Computed values

With DFT (r2SCAN), we obtain for a-(Al2O3)0.682(Nb2O5)0.136(HfO2)0.182 (remark: a learned potential made the glass) a low-frequency dielectric constant of 11.5. Calculations on a-Ga17Ge45Te12Se26 (at.%) with r²SCAN with HSE06's shift (remark: a learned potential made the glass; this method failed a lab check: Tauc gap, between like materials) yield a calculated optical band gap (Tauc) of 0.647 eV. With r²SCAN with HSE06's shift, we obtain for a-(In2O3)0.493(SiO2)0.328(GeO2)0.179 (remark: a learned potential made the glass) a n at 633 nm of 1.919. Calculations on a-Ga30Ge25As15Se30 (at.%) with r²SCAN with HSE06's shift (remark: a learned potential made the glass) yield a n at 1550 nm of 3.737. With r²SCAN+rVV10, we obtain for a-In2O3–ZnO (65.3 mol% In2O3, 34.7 mol% ZnO) (remark: a learned potential made the glass) a density of 6.768 g/cm3, a modulus of elasticity of 117 GPa, a ⟨CN_cation⟩ of 5.39, an avg. bond length of 2.140 Å and a formation energy per atom of -1.74 eV atom⁻¹. With DFT (r2SCAN), we obtain for a-Hf0.8Mg0.12Sr0.08O1.643N0.105 (remark: a learned potential made the glass) a low-frequency dielectric constant of 19.4. With DFT (r2SCAN), we obtain for a-Si74H26 (mass density 1.941 g cm⁻³) (remark: a learned potential made the glass) a low-frequency dielectric constant of 10.8. Calculations on a-(ZrO2)0.907(Al2O3)0.06(La2O3)0.033 with DFT (r2SCAN) (remark: a learned potential made the glass) yield a low-frequency dielectric constant of 22.8. Calculations on a-(SiO2)0.627(B2O3)0.148(GeO2)0.189(Al2O3)0.036 with DFT (r2SCAN) (remark: a learned potential made the glass) yield a low-frequency dielectric constant of 4.21. Calculations on amorphous Hf55Zr36Si9 oxide with DFT (r2SCAN) (remark: a learned potential made the glass) yield a low-frequency dielectric constant of 19.4. With r²SCAN+rVV10, we obtain for a-C72H28 (mass density 2.044 g cm⁻³) (remark: a learned potential made the glass) a modulus of elasticity of 188 GPa, an average atomic coordination of 3.21, an avg. bond length of 1.444 Å, a formation energy per atom of 0.288 eV atom⁻¹ and a pressure P of 5.2 GPa. With DFT (r2SCAN), we obtain for a-(HfO2)0.795(Al2O3)0.136(SrO)0.068 (remark: a learned potential made the glass) a low-frequency dielectric constant of 16.3. Calculations on a-Ga6Ge5Te78Se11 (at.%) with r²SCAN+rVV10 (remark: a learned potential made the glass) yield a density of 5.503 g/cm3, a modulus of elasticity of 20.7 GPa, an average atomic coordination of 2.45, an avg. bond length of 2.727 Å and a formation energy per atom of 0.00873 eV atom⁻¹. With r²SCAN+rVV10, we obtain for a-Ge26Se57S17 (at.%) (remark: a learned potential made the glass) a density of 3.849 g/cm3, a modulus of elasticity of 14.0 GPa, an average atomic coordination of 2.52, an avg. bond length of 2.338 Å and a formation energy per atom of -0.165 eV atom⁻¹. Calculations on amorphous W72N23P5 with DFT (r2SCAN) (remark: a learned potential made the glass) yield a density of 16.09 g/cm3, an average atomic coordination of 10.3, an avg. bond length of 2.704 Å and a formation energy per atom of 0.126 eV atom⁻¹. Calculations on a-Ge34Sb13Te23S30 (at.%) with r²SCAN+rVV10 (remark: a learned potential made the glass) yield a density of 4.697 g/cm3, a modulus of elasticity of 28.0 GPa, an average atomic coordination of 2.83, an avg. bond length of 2.547 Å and a formation energy per atom of -0.0845 eV atom⁻¹. Calculations on a-(Ta2O5)0.609(Sc2O3)0.13(ZrO2)0.261 with r²SCAN with HSE06's shift (remark: a learned potential made the glass) yield a calculated optical band gap (Tauc) of 4.77 eV and a n at 633 nm of 2.132. With r²SCAN with HSE06's shift, we obtain for a-(SiO2)0.871(Na2O)0.075(TiO2)0.054 (remark: a learned potential made the glass) a n at 633 nm of 1.506. With r²SCAN with HSE06's shift, we obtain for a-Ge33Te21Se34S12 (at.%) (remark: a learned potential made the glass) a n at 1550 nm of 2.914. With r²SCAN with HSE06's shift, we obtain for a-In2O3–ZnO (51.5 mol% In2O3, 48.5 mol% ZnO) (remark: a learned potential made the glass) a n at 633 nm of 2.158. With DFT (r2SCAN), we obtain for amorphous Zn70Al30 oxide (remark: a learned potential made the glass) a low-frequency dielectric constant of 11.2. Calculations on amorphous Si36Ge6Sb6Te52 with DFT (r2SCAN) (remark: a learned potential made the glass) yield a low-frequency dielectric constant of 15.5. Calculations on amorphous Co80Si8B12 alloy (at.%) with DFT (r2SCAN) (remark: a learned potential made the glass) yield a density of 8.189 g/cm3, an average atomic coordination of 12.2, an avg. bond length of 2.439 Å and a formation energy per atom of 0.00690 eV atom⁻¹. Calculations on a-(SnO2)0.83(Ga2O3)0.17 with DFT (r2SCAN) (remark: a learned potential made the glass) yield a low-frequency dielectric constant of 13.4.